Calculated properties

1T-TiSe2 (P-3m1), Al substituting for Ti, 1 in 9 by PBE+D3(BJ) -> substitutional energy 1.81 eV
zinc blende silicon carbide, (110) facet, 4.6 Å film, hydrogen-capped by HSE06@PBE -> ionization energy 5.87 eV
NaCl-type barium selenide, (001) facet, 6.7 Å film by PBE0@PBE -> conduction band minimum below the vacuum level 1.43 eV; vs measured: BaSe (cubic, Fm-3m): electron affinity = 0.95 eV (298 K)
CdSnTe$_{3}$ (R3m, No. 160) by PBE -> cell length a 4.394 Å, c 27.70 Å
In$_{3}$GaTeSe$_{3}$ (P3m1, No. 156), substitutional bromine on the selenium site (site 3 of 3), 1 in 12 by LDA (remark: doubtful: the moment doesn't fit the electron count, so bands are partly filled on this k-mesh) -> total spin magnetic moment of the cell 0.549 μB, maximum local spin moment 0.077 μB
Ga$_{3}$Te$_{2}$Se, 2D sheet by PBE (remark: doubtful) -> ionization energy 5.24 eV
In$_{2}$GaPAs$_{2}$ (Imm2, No. 44), (100) facet, 6.3 Å film by PW91 (remark: doubtful: it includes the strain energy of another functional's geometry) -> surface energy per unit area 0.55 J/m^2
SnSSe (P-3m1), P substituting for Se, under -0.8% of biaxial strain in the (0001) plane (on the ordered crystal's own axes), 1 in 8 by PBE+D3(BJ) -> cell length a 3.725 Å, c 11.87 Å, ⟨d⟩ from the doped site to its 3 NNs 2.638 Å, per-atom volume change ΔV/V$_{0}$ -0.258 %